When the (010) surface of Zr3B4 (Immm) (8.8 Å film) is calculated with SOGGA, the workfunction is 4.10 eV.